transition-state theory on HSE06-D3(BJ)//r2SCAN+rVV10 gives the reaction O-H* + HfCp(NMe2)3 → O-Hf(C5H5)(NMe2)2* + HNMe2 (HfCp(NMe2)3 = (cyclopentadienyl)tris(dimethylamido)hafnium) at a full inhibitor layer of isopropanol (bound by iPrOH + OH* → C3H7O* + H2O; 5.0 per nm²), less one molecule per cell, on a-HfO$_{2}$ slab with 6.7 surface OH per nm² (1.19 nm² supercell, gas pressure 10 Pa) (remark: not checked against measurements; from a constrained structure, not a true saddle; one patch of a glass that a learned potential made; the final products' energy is unknown; with estimated vibrations) a lg(r$_{net}$ / s⁻¹) per site, competing pathways excluded, T = 150 °C of -51.5, a lg(r$_{net}$ / s⁻¹) per site, competing pathways excluded, T = 250 °C of -43.0 and a lg(r$_{net}$ / s⁻¹) per site, competing pathways excluded, T = 350 °C of -37.3.
transition-state theory on r2SCAN-D4//PBE0-D3(BJ) with Lindemann falloff gives the gas-phase reaction Co(acac)2 → Co(acac)(CH3) + CH3C(O)CHCO (acac: acetylacetonate) (remark: the same calculation in ωB97M-V missed its lab check on main-group rates; the saddle lies below the separated products; a bond opens before this saddle, over an unknown barrier) a log10 of the upper limit to the rate constant in s⁻¹ at 300 °C in 100 Pa of N$_{2}$ of -6.2.
HSE06 gives an N vacancy near the interface of pseudomorphic Al0.25Ga0.75N on GaN(0001) (0.9 Å into the GaN from interface 2, the N face, (000-1), of GaN against Al0.25Ga0.75N, at a site bonded to 1 Al + 3 Ga) (remark: one site in one model; this method missed its lab check) an E$_{t}$ − E$_{v}$ (+1/0), Al$_{0.25}$Ga$_{0.75}$N of 3.39 eV and a CTL (+1/0) depth below the Al$_{0.25}$Ga$_{0.75}$N CBM of 0.33 eV.
HSE06 gives a vacancy on an outer site of N in free-standing monolayer MoSi2N4 (remark: such values missed their lab check) a (0/+) donor level above the valence band of 0.64 eV, a donor ionization energy (0/+) of 1.64 eV, a CTL (+1/0) w.r.t. vacuum of -5.16 eV, an acceptor ionization energy (-/0) of 1.58 eV, a (-/0) acceptor level below the conduction band of 0.70 eV and a CTL (0/-1) w.r.t. vacuum of -4.21 eV.
ωB97X-D3(BJ) predicts that gaseous MoO2(acac)⁺ (singlet, cation of: (acetylacetonato)dioxomolybdenum) has a Hirshfeld partial charge on molybdenum of 1.13 e, a Hirshfeld charge on each terminal O atom bonded to the central Mo of -0.25 e and a net Hirshfeld charge on the acetylacetonato ligand of 0.38 e.
HSE06 ΔSCF on r2SCAN+rVV10 geometries gives a Br atom (bonded to B; accepting 2 H bonds from O; one of 3 alike) of intact adsorbed BBr3 on hydroxylated α-Al$_{2}$O$_{3}$(0001) (15.3 bridging OH/nm²) (coverage = 0.73/nm2) (remark: not checked against measurements; a bond of the surface opens) a Br 3d5/2 core-electron binding energy shift (ΔCEBE) relative to Br bound to B in an isolated BBr$_{3}$ molecule of -3.21 eV.
r2SCAN+rVV10 predicts that MoF$_{6}$ adsorbate on a substrate-free WSe$_{2}$ monolayer (intact molecule, surface coverage 0.66 nm^-2) (remark: the gap nearly closes, so it's sensitive to the cell and method) has an E$_{def}$,surf of 0.00 eV, an E(adsorbate in adsorbed geometry) − E(relaxed free adsorbate) of 0.02 eV, an interaction energy of the deformed adsorbate and surface of -0.43 eV and a dispersion component of the adsorption energy from the nonlocal correlation functional of -0.23 eV.
r2SCAN+rVV10 gives the reaction Mo(NMe2)4 → Mo(NMe2)3* + NMe2* (Mo(NMe2)4 = tetrakis(dimethylamido)molybdenum) at a full inhibitor layer of acetylacetone (enol) (bound by Hacac → C5H7O2* + ½ H2; 3.3 per nm²) on clean (110) surface of molybdenum (1.54 nm² periodic slab model) (remark: not checked against measurements; from a constrained structure, not a true saddle; the inhibitors move aside, over an unknown barrier) a transition-state energy relative to the separated reactants of 4.30 eV, a surface reaction barrier starting from the adsorbed state of 5.03 eV and a change in transition-state energy on inhibition, inhibited minus uninhibited, most favourable site on each surface of 8.57 eV.
scalar-relativistic r2SCAN gives a pair of neutral Ar and Ba atoms in vacuum (putative electronic ground state) an E$_{HOMO}$ at R = 0.6 Å of -4.14 eV, an E$_{HOMO}$ at R = 0.7 Å of -4.31 eV, an E$_{HOMO}$ at R = 0.8 Å of -4.77 eV, an E$_{HOMO}$ at R = 0.9 Å of -2.99 eV, an E$_{HOMO}$ at R = 1 Å of -2.49 eV and an E$_{HOMO}$ at R = 1.1 Å of -3.10 eV.
ωB97X-D3(BJ) gives gaseous AlCl3(PH3)⁻ (doublet, anion of: trichloro(phosphine)aluminium) a Hirshfeld partial charge on aluminum of 0.27 e, an algebraically smallest Hirshfeld charge of an individual chlorine atom of -0.35 e, a highest Hirshfeld charge on any Cl atom of -0.33 e, a net charge on coordinated phosphine from Hirshfeld population analysis of -0.26 e, a Hirshfeld spin on Al of 0.22 and a lowest spin population on an individual chlorine atom from Hirshfeld analysis of 0.02.
a collision-limit estimate on r2SCAN-D4//PBE0-D3(BJ) predicts that the gas-phase reaction Se(vinyl)2 → Se(vinyl) + vinyl (remark: not checked against measurements) has an upper limit of log10 k∞ (k∞ in s⁻¹) at 200 °C of -12.2, an upper limit of log10 k∞ (k∞ in s⁻¹) at 300 °C of -6.7 and an upper limit of log10 k∞ (k∞ in s⁻¹) at 400 °C of -2.9.
HSE06 on r2SCAN geometries gives Si (Fd-3m) with B on 1.56% of the Si sites (7.7×10²⁰ cm⁻³) (periodic array of neutral dopants, at the undoped r2SCAN lattice, no spin-orbit coupling) (remark: not checked against measurements) an impurity potential seen by holes 0.29 eV from E$_{V}$ at a crystal momentum transfer of 0.58 Å⁻¹ (rms matrix element × V$_{cell}$) of 31 eV Å³.
r2SCAN-D4/SMD//B3LYP-D4 with 12 explicit outer waters predicts that the aqueous equilibrium [CoF(H2O)5]²⁺ ⇌ [CoF(OH)(H2O)4]⁺ + H⁺ (remark: the same calculation in ωB97M-V/SMD missed its lab check; the method's mean absolute error on like measurements is 2.6 log units) has a pKa value at 25 °C of 1.9.
harmonic transition-state theory on rev-vdW-DF2 gives the bond-breaking step that turns adsorbed NHCHCHNH into adsorbed NHCHCHN plus hydrogen adatom on Al/Ni-terminated NiAl(110) (remark: this method missed its lab check on barriers) a log10(k$_{f}$/s⁻¹) at 200 °C of 5.6, a log10(k$_{f}$/s⁻¹) at 300 °C of 7.1, a log10(k$_{f}$/s⁻¹) at 400 °C of 8.2, a log₁₀(k_−1/s⁻¹), reverse step, per site with θ = 1 for each reacting adsorbate, T = 300 °C of 2.2 and a log10 of the reactive sticking coefficient at 300 °C of 0.0.
r2SCAN predicts that ZrO$_{2}$ (Pca2₁) doped with Ce at 9.38% of the cation sublattice (relaxed lattice parameters and positions (zero stress), one Zr$_{29}$Ce$_{3}$O$_{64}$ SQS, no configurational averaging) (remark: not checked against measurements) has an arithmetic mean of the Voigt and Reuss bulk moduli of 202 GPa and a Hill-averaged shear modulus of 99 GPa.
HSE06 predicts that interstitial N in a stack of monoclinic HfO2(010) between TiN(001) electrodes with 3.7 more O per nm² (1.7 Å from the electrode's outer plane at interface 1, 9.4×10¹³ per cm²) (remark: one site in one model) has an electron transfer to the electrode from the defect (QTAIM/Bader), number of electrons of -1.26 and a Bader partial charge of N of -1.40 e.